Simulation summary

[DFT (r2SCAN)] Ge in the symmetric tilt Σ3(112)/[11̄0] GB of fcc Ir, solute at the Ir site with the most free volume, 1 atom per 0.72 nm² (remark: this method missed its lab check): segregation energy ΔE_seg from a bulk Ir substitutional site (negative if bound) = -0.38 eV